Calculated properties

Calculations on Br8 Co2 Cs3 K1 (P-3m1) with r2SCAN+U+rVV10 shifted to the HSE06 gap yield a refractive index at 589 nm (across c) of 1.70 and a refractive index at 589 nm (along c) of 1.74.
Calculations on Be1 Eu1 F6 Rb1 (P2<sub>1</sub>/m) with r2SCAN shifted to the HSE06 gap yield a refractive index at 589 nm (at 55° from a) of 1.42, a refractive index at 589 nm (at 32° from c) of 1.43 and a refractive index at 589 nm (along b) of 1.44.